Computed values

transition-state theory on rev-vdW-DF2//r²SCAN+rVV10 run on clean W(110) surface, MoCl5 adsorbed on a full inhibitor layer of isopropanol (bound by iPrOH → C3H7O* + ½ H2; 4.0 per nm²), less one molecule per cell,, 1.48 nm² cell, gas at 10 Pa (remark: not checked against measurements; its electronic state is in doubt; with estimated vibrations) finished: base-10 logarithm of the equilibrium fractional coverage of the intact adsorbate at 400 °C, without reactions = 0.0
transition-state theory on optB88-vdW//r²SCAN+rVV10 run on a-SiO2 (4.1 OH/nm²), MoO2Cl2 adsorbed on a full inhibitor layer of dichlorodimethylsilane (bound by SiMe2Cl2 + H* → SiC2H6Cl* + HCl; 2.8 per nm²), less one molecule per cell,, 1.45 nm² cell, gas at 10 Pa (remark: not checked against measurements; one patch of a glass that a learned potential made; the slab has a lower form; with estimated vibrations) finished: base-10 logarithm of the equilibrium fractional coverage of the intact adsorbate at 400 °C, without reactions = -7.8
transition-state theory on rev-vdW-DF2//r²SCAN+rVV10 run on a-HfO2 (6.7 OH/nm²), p-toluidine adsorbed, 1.19 nm² cell, gas at 10 Pa (remark: not checked against measurements; one patch of a glass that a learned potential made) finished: base-10 logarithm of the equilibrium fractional coverage of the intact adsorbate at 250 °C, without reactions = -3.1
transition-state theory on r²SCAN+rVV10 run on clean TiN(100), MoOCl4 adsorbed on a full inhibitor layer of aniline (bound by aniline → C6H6N* + ½ H2; 4.5 per nm²), 1.78 nm² cell, gas at 10 Pa (remark: not checked against measurements; its electronic state is in doubt; the adsorbed precursor is ionized, so this holds only at about one per cell; with estimated vibrations) finished: base-10 logarithm of the equilibrium fractional coverage of the intact adsorbate at 400 °C, without reactions = -2.8
transition-state theory on r²SCAN+rVV10 run on bare Cu(111), RuO4 adsorbed on a full inhibitor layer of acetylacetone (enol) (bound by Hacac → C5H7O2* + ½ H2; 2.7 per nm²), 1.48 nm² cell, gas at 10 Pa (remark: not checked against measurements; the inhibitors move aside, over an unknown barrier; with estimated vibrations) finished: base-10 logarithm of the equilibrium fractional coverage of the intact adsorbate at 250 °C, without reactions = 0.0
transition-state theory on optB88-vdW//r²SCAN+rVV10 run on clean Mo(110) surface, MoCl5 adsorbed on a full inhibitor layer of 1,3-dimethylimidazol-2-ylidene (bound by IMe → C5H7N2* + ½ H2; 2.6 per nm²), 1.54 nm² cell, gas at 10 Pa (remark: not checked against measurements; with estimated vibrations) finished: base-10 logarithm of the equilibrium fractional coverage of the intact adsorbate at 400 °C, without reactions = 0.0
transition-state theory on r²SCAN+rVV10 run on amorphous Si3N4 with 4.3 NH2 and 4.3 NH per nm², bis(ethylbenzene)molybdenum adsorbed on a full inhibitor layer of acetic acid (bound by AcOH + NH2* → C2H3O2* + NH3; 4.3 per nm²), less one molecule per cell,, 1.16 nm² cell, gas at 10 Pa (remark: not checked against measurements; one patch of a glass that a learned potential made; the slab has a lower form; with estimated vibrations) finished: base-10 logarithm of the equilibrium fractional coverage of the intact adsorbate at 250 °C, without reactions = -5.1
transition-state theory on HSE06-D3(BJ)//r²SCAN+rVV10 run on bare Si(100) in the p(2×2) buckled-dimer reconstruction, GeH4 adsorbed, 1.18 nm² cell, gas at 10 Pa (remark: not checked against measurements) finished: base-10 logarithm of the equilibrium fractional coverage of the intact adsorbate at 250 °C, without reactions = -5.4
transition-state theory on ωB97M-V//r²SCAN+rVV10 run on a-Ta2O5 (4.7 OH/nm²), tricarbonyl(trimethylenemethane)ruthenium adsorbed on a full inhibitor layer of ethanol (bound by EtOH + OH* → C2H5O* + H2O; 4.7 per nm²), 1.27 nm² cell, gas at 10 Pa (remark: not checked against measurements; one patch of a glass that a learned potential made; the slab has a lower form; with estimated vibrations) finished: base-10 logarithm of the equilibrium fractional coverage of the intact adsorbate at 250 °C, without reactions = -8.9
transition-state theory on HSE06-D3(BJ)//r²SCAN+rVV10 run on a-Al2O3 (7.2 OH/nm²), tricarbonyl(cycloheptatriene)molybdenum adsorbed on a full inhibitor layer of ethanol (bound by EtOH + OH* → C2H5O* + H2O; 5.4 per nm²), 1.11 nm² cell, gas at 10 Pa (remark: not checked against measurements; one patch of a glass that a learned potential made; the slab has a lower form; with estimated vibrations) finished: base-10 logarithm of the equilibrium fractional coverage of the intact adsorbate at 250 °C, without reactions = -8.5
transition-state theory on rev-vdW-DF2//r²SCAN+rVV10 run on clean Ru(0001) surface, tetrakis(dimethylamido)hafnium adsorbed on a full inhibitor layer of aniline (bound by aniline → C6H6N* + ½ H2; 1.9 per nm²), 1.57 nm² cell, gas at 10 Pa (remark: not checked against measurements; with estimated vibrations) finished: base-10 logarithm of the equilibrium fractional coverage of the intact adsorbate at 250 °C, without reactions = -10.1
transition-state theory on r²SCAN+rVV10 run on clean (001) surface of C54-type TiSi2, tetrakis(dimethylamido)hafnium adsorbed on a full inhibitor layer of (dimethylamino)trimethylsilane (bound by SiMe3(NMe2) → SiC3H9* + C2H6N*; 1.3 per nm²), 1.57 nm² cell, gas at 10 Pa (remark: not checked against measurements; the slab has a lower form; with estimated vibrations) finished: base-10 logarithm of the equilibrium fractional coverage of the intact adsorbate at 250 °C, without reactions = -9.2
transition-state theory on HSE06-D3(BJ)//r²SCAN+rVV10 run on Si0.5Ge0.5(100)-(2×1):Cl (1 Cl per dimer atom), B2H6 adsorbed, 1.22 nm² cell, gas at 10 Pa (remark: not checked against measurements; one random arrangement of the alloy) finished: base-10 logarithm of the equilibrium fractional coverage of the intact adsorbate at 250 °C, without reactions = -8.5
transition-state theory on rev-vdW-DF2//r²SCAN+rVV10 run on bare CoSi2(111), ending in a Si-Co-Si trilayer, HfCl4 adsorbed, 1.10 nm² cell, gas at 10 Pa (remark: not checked against measurements) finished: base-10 logarithm of the equilibrium fractional coverage of the intact adsorbate at 250 °C, without reactions = -6.4
transition-state theory on r²SCAN+rVV10 run on hydroxylated monoclinic ZrO2(-111) with 4.5 bridging OH nm⁻², bis(ethylcyclopentadienyl)ruthenium adsorbed on a full inhibitor layer of butylphosphonic acid (bound by BuPO3H2 + OH* → PC4H10O3* + H2O; 4.5 per nm²), 1.33 nm² cell, gas at 10 Pa (remark: not checked against measurements; the reference layer relaxed to a lower form; with estimated vibrations) finished: base-10 logarithm of the equilibrium fractional coverage of the intact adsorbate at 250 °C, without reactions = -7.4